DFT results

| Compound | Space group | Theory | Remark | Excess enthalpy over a mechanical mixture of Pm-3m TiCo and Pm-3m AlCo [meV/atom] |
|---|---|---|---|---|
| Ti3AlCo4 | Im-3m | r2SCAN+SOC | doubtful | -23.75 |